Calculated properties

Crystal  Space group  System  Method  Remark  Total magnetic moment per atom [μ_B/atom]  observed
VReSe4  P-6m2, #187  on the lattice of MoReSe4  DFT (r2SCAN)  -  0.27  -
BaTlVO4  Pnma  -  PBE+U  -  0.00  -
VNb2TaO8  Cmm2, #35  -  DFT (r2SCAN)  -  0.33  -
Sr2MnCrO6  P4/mmm, #123  -  DFT (PBE)  -  0.50  -
spinel MnRh2O4  -  +6.75% shear strain between [001] and [110]  DFT (r2SCAN)  -  0.00  -
Sb2RuCoO6  P4mm  at 1 GPa  LDA+U  -  0.34  -
Co2PtAl  Pmmm, #47  -  WC  -  0.59  -
Eu2Pd3P5  Ibam, #72  -  PBE+U  -  1.40  -
FeVO4  Cmmm  at 15 GPa  DFT (PBEsol)  -  0.25  -
Mn5Ga3Al2  C2/m, #12  spins ferromagnetic  DFT (PBEsol)  -  1.22  -
MoReTe4  P-6m2, #187  -  DFT (PBE)  -  0.12  -
Pb2Ir2O5  P4/mmm, #123  -  DFT (PBEsol)  -  0.19  -
ZrMo3Fe3Si6  Cmm2, #35  at 20 GPa  DFT (r2SCAN)  not the ground state  0.54  -
layered LiNiO2  -  -  SCAN  -  0.25  -
CdMnTe2  R3m  -  DFT (PBEsol)  not the ground state  1.25  -
Na2NiAlF7  Imma, #74  +1.2% shear strain between [100] and [001]  DFT (PBEsol)  -  0.18  unstrained Na2NiAlF7 (Imma): saturation moment per atom 0.0136 μB (spontaneous moment, extrapolated to 0 K, magnetisation)
IrCo2NiAl4  Pmmm, #47  -1.5% biaxial strain in the (001) plane  DFT (PBEsol)  -  0.03  -
Zr2Ti2CrN5  Immm, #71  +4.5% uniaxial strain along [100]  WC  -  0.26  -
MnB2  P6/mmm  +3% biaxial strain in the (0001) plane, other dimensions held  DFT (PBEsol)  -  0.00  unstrained MnB2 (P6/mmm): saturation moment per atom 0.19 μB (per Mn atom, corrected for Mn3B4 impurity)
WMoCo6  P-6m2, #187  at 10 GPa  DFT (PBE)  -  0.18  -
VW2NbS8  Pmm2  -1% uniaxial strain along [100]  DFT (PBE)  -  0.11  -
VSnS4  P-3m1  on the lattice of VSnSe4  DFT-LDA  -  0.18  -
VSnSe2S2  P3m1, #156  -  DFT-LDA  -  0.17  -
FeCoB2  I-4m2, #119  -  DFT (PBEsol)  -  0.38  -